DFT results

elementary step Si$_{2}$H$_{6}$* + Br* ⟶ SiH$_{3}$SiH$_{2}$* + HBr* on Br-precovered Mo(321) at 6.3 Br per nm², lateral cell area: 1.11 nm² | optB88-vdW//rev-vdW-DF2 (remark: not checked against measurements; an adsorbed state may be short-lived; it may split as it lands; the layer rearranges into a higher form than its reference, and a lower one may exist) | reaction energy with each species adsorbed separately 0.96 eV
the reaction NiCp2* → Ni(Cp)* + (Cp)* on Ni(111) | r2SCAN+rVV10//rev-vdW-DF2 (remark: this method puts whole depositions too far uphill) | reaction energy with each species adsorbed separately -1.78 eV
SiCl$_{3}$* dissociation to SiCl$_{2}$* + Cl* on the Ru/Si termination of CsCl-type RuSi(110), Si-precovered at 14.4 nm⁻², lateral cell area: 0.97 nm² | RPBE//rev-vdW-DF2 (remark: not checked against measurements; the surface itself rearranges) | reaction energy with each species adsorbed separately 0.11 eV
IrO$_{2}$* → IrO* + O* on Ir(100) | r2SCAN+rVV10//rev-vdW-DF2 (remark: this method puts whole depositions too far uphill) | reaction energy with each species adsorbed separately -0.80 eV
Al(C$_{2}$H$_{5}$)I* → Al(C$_{2}$H$_{5}$)* + I* on Al/Cu-terminated θ-CuAl$_{2}$(101) | optB88-vdW//rev-vdW-DF2 (remark: this method puts whole depositions too far uphill) | reaction energy with each species adsorbed separately -0.03 eV
surface reaction HCOOH* → COOH* + H* over Rh(111) at a Me-amd coverage of 2.5 per nm², 1.57 nm² cell, Me-amd: N,N'-dimethylacetamidinate | rev-vdW-DF2 (remark: not checked against measurements) | reaction energy with each species adsorbed separately -0.71 eV
surface reaction CH$_{2}$CH_ads → C$_{2}$H$_{2}$_ads + H_ads on Ti$_{5}$Si$_{3}$(0001), Si/Ti termination | r2SCAN+rVV10//rev-vdW-DF2 (remark: not checked against measurements; run without spin, with rev-vdW-DF2's change with spin added; the program warned about an electronic state) | reaction energy with each species adsorbed separately -2.01 eV
the reaction PtI2* → PtI* + I* on Pt(111) | RPBE//rev-vdW-DF2 (remark: this method puts whole depositions too far uphill) | reaction energy with each species adsorbed separately 0.08 eV
the reaction NiCl2* → NiCl* + Cl* on Si-terminated NiSi2(111) precovered with 15.6 Ni per nm², 1.15 nm² cell | r2SCAN+rVV10//rev-vdW-DF2 (remark: this method puts whole depositions too far uphill) | reaction energy with each species adsorbed separately 0.41 eV
step NH$_{3}$* + Cl* → NH$_{2}$* + HCl* on the η2-CuAl(001) surface terminated by Al/Cu (setting b < c < a) | optB88-vdW//rev-vdW-DF2 (remark: not checked against measurements) | reaction energy with each species adsorbed separately 1.31 eV
loss of one H atom from adsorbed CH$_{3}$CH(CH$_{3}$)NC(CH$_{3}$)NC(CH$_{3}$)CH$_{3}$ to the surface, forming CH$_{3}$CH(CH$_{2}$)NC(CH$_{3}$)NC(CH$_{3}$)CH$_{3}$* and H*, on Al-terminated NiAl(100) | rev-vdW-DF2 (remark: not checked against measurements) | reaction energy with each species adsorbed separately -0.58 eV
bond cleavage in CHCC* yielding CH* and C2* on the Sc/Si-terminated (010) facet of ScSi (axes chosen so that c < a < b) | r2SCAN+rVV10//rev-vdW-DF2 (remark: not checked against measurements) | reaction energy with each species adsorbed separately 0.22 eV
the reaction Hf(NH3)Br3* → Hf(NH3)Br2* + Br* on Hf/N-terminated HfN(100) | optB88-vdW//rev-vdW-DF2 (remark: this method puts whole depositions too far uphill) | reaction energy with each species adsorbed separately 0.02 eV
SiH$_{3}$OCH$_{3}$* dissociation to SiH$_{2}$OCH$_{3}$* + H* over Si-terminated HfSi(210) (lattice constants b < c < a) | rev-vdW-DF2 (remark: not checked against measurements) | reaction energy with each species adsorbed separately -0.08 eV
dissociation step *CCHC(CC)CC → *CCHCCC + *C2 on the (110) facet of RuAl terminated by both Al and Ru | optB88-vdW//rev-vdW-DF2 (remark: not checked against measurements) | reaction energy with each species adsorbed separately 0.21 eV
amorphous Si2N2O with 1.7 NH2, 3.4 OH and 3.4 NH per nm², reaction NH2* + MeOH → OMe* + NH3 (surface group's replacement), 1.18 nm² cell | rev-vdW-DF2//r2SCAN+rVV10 (remark: not checked against measurements; one patch of a glass that a learned potential made) | E(separated products) − E(separated reactants) at the best site found -0.58 eV
α-cristobalite SiO$_{2}$(101) surface with a single-silanol density of 4.9 nm⁻², reaction O-Sb(OEt)2* → O-Sb(OH)(OEt)* + CH2=CH2 (alkene elimination; following O-H* + Sb(OEt)3 → O-Sb(OEt)2* + EtOH; the grafted Sb is bonded to one O of the surface), lateral cell area of 1.63 nm² | HSE06-D3(BJ)//r2SCAN+rVV10 (remark: not checked against measurements) | reaction energy to the separated products 1.29 eV | ΔE$_{rxn}$ (separated products, best site found) 0.93 eV | surface reaction energy excluding product desorption 0.87 eV | energy cost of desorbing the gaseous product from the surface 0.42 eV
amorphous InGaZnO4, reaction Zn-O + H2S → Zn-SH + H-O of one molecule with one Zn-O bond, at one 1.92 Å bond picked as typical, with the attacked Zn bonded to 4 O, and the leaving O to 1 Ga, 1 Zn and 1 In at angles of 110° and 113° to the bond | rev-vdW-DF2 on r2SCAN+rVV10 geometries (remark: the same calculation in r2SCAN+rVV10 missed its lab check on reaction energies; a learned potential made the glass; other bonds change too; the search is unsure in glasses with a metal) | energy of reaction from the separated gas molecule and glass, negative when energetically favored 1.32 eV
the reaction CH2C(CH2)NC* → CH2CCH2* + CN* on Ni-terminated δ-Ni2Si(100) (axes b < a < c) precovered with 7.6 Si per nm², 1.05 nm² cell | optB88-vdW//rev-vdW-DF2 (remark: not checked against measurements) | reaction energy with each species adsorbed separately 0.23 eV
otherwise H-covered Si(001)-2×1, reaction SbCl3(g) → SbCl2* + Cl* (dissociative adsorption) at neighbouring atoms of two dimers in one row (bare Si and bare Si), 2.36 nm² cell | ωB97M-V//r2SCAN+rVV10 (remark: not checked against measurements) | reaction energy relative to the separated reactants -3.49 eV
otherwise H-covered Ge(110), reaction SiH2CH3* + H* → SiH2* + CH4(g) (elimination from an adsorbed fragment; the group's CH3 leaves with the other site's H) at two bonded surface atoms (Ge-SiH2CH3 and Ge-H), 1.36 nm² cell | HSE06-D3(BJ)//r2SCAN+rVV10 (remark: not checked against measurements; other bonds change too) | reaction energy to the separated products 1.46 eV | surface reaction energy excluding product desorption 1.32 eV | energy cost of desorbing the gaseous product from the surface 0.14 eV
Al$_{2}$SiO$_{5}$ with an amorphous structure, reaction Si-O + H2 → Si-H + H-O of one molecule with one Si-O bond, for cleavage of one typical Si–O bond of length 1.64 Å, Si center bound to 4 O, departing O bound to 1 Si and 2 Al, angles at O of 128° and 132° to the bond | r2SCAN on r2SCAN+rVV10 geometries (remark: the same calculation in r2SCAN+rVV10 missed its lab check on reaction energies; a learned potential made the glass; other bonds change too; the search is unsure in glasses with a metal) | energy of reaction from the separated gas molecule and glass, negative when energetically favored 1.59 eV
ZnF$_{2}$ (110) surface, ligand transfer F* + NbCl5 → Cl* + NbFCl4, which hands Cl to a top Zn atom (originally bonded to 5 F), A = 1.65 nm² per surface cell | HSE06-D3(BJ)//r2SCAN+rVV10 (remark: not checked against measurements; the product has a lower form) | ΔE from the most strongly bound state found to the isolated products 1.91 eV
Rh(CH$_{2}$CHCH$_{2}$)(CO)$_{2}$* ⟶ Rh(CH$_{2}$CHCH$_{2}$)(CO)* + CO* on Al/Rh-terminated RhAl(110) with an Al(CH$_{3}$) areal density of 4.0 per nm², lateral cell area: 1.01 nm² | r2SCAN+rVV10//rev-vdW-DF2 (remark: this method puts whole depositions too far uphill; an adsorbed state may be short-lived) | reaction energy with each species adsorbed separately -0.80 eV
SnO$_{2}$ with an amorphous structure, reaction Sn-O + NH3 → Sn-NH2 + H-O of one molecule with one Sn-O bond, attack at the Sn of one SnO5 unit, 2.07 Å bond taken as typical, leaving O shared by 3 Sn at 113° and 128° to this bond | rev-vdW-DF2 on r2SCAN+rVV10 geometries (remark: the same calculation in r2SCAN+rVV10 missed its lab check on reaction energies; a learned potential made the glass; other bonds change too; the search is unsure in glasses with a metal; the attacked bond doesn't fully break; includes a lasting rearrangement of the glass) | energy of reaction from the separated gas molecule and glass, negative when energetically favored 2.45 eV
amorphous Ta3N5, reaction Ta-N + H2S → Ta-SH + H-N of one molecule with one Ta-N bond, at one 2.06 Å bond picked for a low transition state, with the attacked Ta bonded to 6 N, and the leaving N to 3 Ta at angles of 100° and 144° to the bond | PBE0-D3(BJ) on r2SCAN+rVV10 geometries (remark: the same calculation in r2SCAN+rVV10 missed its lab check on reaction energies; a learned potential made the glass; other bonds change too; the search is unsure in glasses with a metal; the molecule falls apart with no barrier; includes a lasting rearrangement of the glass; the search may have missed a lower form) | energy of reaction from the separated gas molecule and glass, negative when energetically favored -0.03 eV
clean GaAs(110), reaction Ga(CH3)3(g) → Ga(CH3)2* + CH3* (dissociative adsorption; Ga(CH3)2 goes to the As atom and CH3 to the Al atom) at two bonded surface atoms (bare Al and bare As), 1.35 nm² cell | ωB97M-V//r2SCAN+rVV10 (remark: not checked against measurements) | reaction energy relative to the separated reactants -1.76 eV
CuCl (110) surface, ligand transfer Cl* + Hacnac → acnac* + HCl (acnac = 4-iminopent-2-en-2-olate), which hands acnac to a top Cu atom (originally bonded to 3 Cl), A = 1.60 nm² per surface cell | ωB97M-V//r2SCAN+rVV10 (remark: not checked against measurements; the whole slab distorted, so it may not be the real surface) | reaction energy from the separated reactants to the separated products, in the surface's lowest form found 0.61 eV
Si$_{0.5}$Ge$_{0.5}$(100)-2×1 capped with one Cl per dimer atom, etch step (*Ge)GeCl3 + *Ge-Cl → *Ge + *Ge + GeCl4(g) (GeCl4 leaving, with a neighbour's Cl; once the site has reacted with 2 Cl2), starting bonds around one Ge of the site, in Å: r(Ge–Cl) = 2.17, 2.17 and 2.18, r(Ge–Ge) = 2.57, lateral cell area 1.22 nm² | RPBE//r2SCAN+rVV10 (remark: not checked against measurements; includes the strain of a crowded layer; one random arrangement of the alloy) | reaction energy excluding product desorption -2.50 eV
GeSe$_{2}$ with an amorphous structure, reaction Se-Se + HBr → Se-Br + H-Se of one molecule with one Se-Se bond, minimum over the sampled bonds of this type | r2SCAN+rVV10 (remark: this method missed its lab check on reaction energies; a learned potential made the glass) | energy of reaction from the separated gas molecule and glass, negative when energetically favored -0.13 eV
reaction SiCl* → Cl* + Si* on Si-terminated NbSi2(10-12) precovered with 3.9 N per nm², lateral cell area: 1.53 nm² | RPBE//rev-vdW-DF2 (remark: not checked against measurements; the surface itself rearranges; the layer rearranges into a lower form than its reference; the layer has a lower arrangement that the search missed; the search may have missed a lower arrangement of the layer) | reaction energy with each species adsorbed separately 0.27 eV
adsorbate-free InP(001) in the 2×4 mixed-dimer structure, reaction Si2H6(g) → SiH3* + SiH3* (dissociative adsorption; SiH3 goes to the P atom and SiH3 to the In atom) at the two atoms of one dimer (bare In and bare P), lateral cell area of 2.77 nm² | RPBE//r2SCAN+rVV10 (remark: not checked against measurements; the path's product lies well above the lowest) | reaction energy relative to the separated reactants 0.48 eV